DFT results

Compound; Symmetry; System; Theory; Remark; Result
Hf3Pd4Si4; Immm; -; the bands' velocities (r²SCAN, with PBEsol's spin-orbit correction); -; plasma frequency ωp (r²SCAN, with any spin-orbit correction) 1.78 eV
SnAs4O12; Pbcn; (100) surface; r2SCAN meta-GGA; -; ionization potential (IP) 8.98 eV
alpha-quartz SiO2; P3221; -; a photodiode's simulation (drift-diffusion, with HSE06's gap and AMSET on r²SCAN's bands); for evenly absorbed light, since the calculation absorbs none; photodiode saturation current density 149.7 A/cm²
CsCu2TaSe4; Ama2; temperature: 300; r2SCAN meta-GGA; -; "κL along the highest-κ direction at 300 K (r2SCAN, BTE) 1.17 W/m·K; mean κ_lat at 300 K with no phonon–isotope scattering (r2SCAN phonon BTE) 0.68 W/m·K; 4-phonon to total scattering rate ratio for heat-carrying modes (phonon BTE, r2SCAN, 300 K) 17.7 %; thermal-conductivity-weighted median phonon mean free path at 300 K from r2SCAN BTE calculations 14.5 nm; r2SCAN phonon thermal conductivity in the a direction at 300 K from Boltzmann transport theory 0.60 W/m·K; b-axis κl at T = 300 K obtained by solving the BTE with the r²SCAN functional 0.25 W/m·K"
Ba2TeF2; P-3m1; -; r2SCAN meta-GGA; -; "modulus of rigidity 21 GPa; modulus of elasticity 53 GPa"
La3GaO6; Cmc21; temperature: 900, carriers: electrons, doping: 19; r2SCAN meta-GGA; -; "AMSET electron mobility along the second-best axis at 900 K 2 cm²/Vs; polar optical phonon (POP) fraction of intrinsic electron scattering at 900 K 100 %; intrinsic electron–polar-phonon scattering rate at 900 K 795.3 per ps; μn from AMSET at 900 K and 10¹⁹ electrons/cm³ 2 cm²/Vs; electrical conductivity σ calculated with AMSET for 10¹⁹ cm⁻³ electron doping at 900 K 3 S/cm; AMSET-calculated best-axis power factor (PF) at 900 K, maximized over electron concentration 1.0 μW/(cm K²)"
Ba2HfIrO6; Fm-3m; -; r2SCAN meta-GGA; -; "site magnetic moment (max.) 0.45 μB; μ0M 0.09 T; spin polarization ratio at the Fermi energy (absolute value) 100 %; energy change from FM to the most stable non-FM ordering 28 meV per magnetic atom"
Cd4ZnSe5; I-4; -; TASK; -; calculated energy difference ΔEg between the smallest direct and fundamental band gaps in TASK 0.00 eV